With optB88-vdW, we obtain for MgTaIrZn [F-43m] a ΔH_f of -0.37 eV per atom.
Calculations on ordered Mg₀.₂₅Cd₀.₇₅Te [Amm2, no. 38] with r2SCAN+SOC yield a ΔH_f of -0.68 eV per atom.